DFT results

According to r²SCAN ΔSCF on r²SCAN+rVV10 geometries, a C atom (bonded to H and 2 C, and to Si of the surface; one of 2 alike) of intact adsorbed thiophene on bare (100)-oriented silicon surface with asymmetric dimers in a primitive (2×2) pattern (surface concentration Γ = 0.85 nm⁻²) (remark: its lab check passed, but had no case like this) has a C 1s binding energy (referenced to the vacuum level of the adsorbate-free surface, calibrated to one measured line) of 289.21 eV.

At the r²SCAN + spin-orbit coupling + Boltzmann transport level, YNi2Ge2 (I4/mmm) (remark: the same calculation in r2SCAN missed its lab check) shows a ρ_a(673 K), phonon-limited of 66.8 uOhm cm, a ρ_ph along the c axis at 673 K of 35.2 uOhm cm and a direction-averaged phonon-limited resistivity at 673 K of 51.4 uOhm cm.

According to rev-vdW-DF2, m-ZrO2 (remark: not checked against measurements) has a ΔE_f of -3.62 eV per atom. As measured, it has a formation enthalpy of -1100.6 kJ/mol, or -3.8023 eV/atom (baddeleyite).

According to LC-ωPBE-D3(BJ)/SMD//B3LYP-D4, the aqueous cleavage of the Ge-N bond of Ge(OH)3-NHGe(OH)3 (a cluster model of the oxidised surface of a nitride of Ge) by HF (3 further explicit waters, etchant at 1 mol/L, associative path) (remark: this method missed its lab check) has a G(product complex) − G(separated reactants) at 25 °C of -2.9 kJ mol⁻¹.